Computed values

[GGA-PBEsol] α-cristobalite SiO2(101) at a coverage of 4.9 NH2 nm⁻², band of the N-C stretch of CH2 bonded to C and N (mixed with the N-C stretch of CH3 bonded to N; 2 modes per cell) at the reacting site after the step N-H* + Hf(NEtMe)4 → N-Hf(NEtMe)3* + HNEtMe, A_cell = 1.6 nm² (remark: not checked against measurements; one of several forms of this termination; the product may have lower forms; rough, from few k-points): IIR per cell (in-plane, x + y) = 51 km/mol
[r2SCAN+rVV10] aminated monoclinic HfO2(001) with 3.8 bridging NH2 and 3.8 bridging OH per square nanometre, band of the N-H stretch of weakly hydrogen-bonded NH bonded to two Hf and Si (one mode per cell) at the reacting site after the step N-H* + SiMe3(NMe2) → N-SiMe3* + HNMe2, A_cell = 1.1 nm² (remark: not checked against measurements; the product may have lower forms): IR intensity per cell with the field normal to the surface = 3.2 km/mol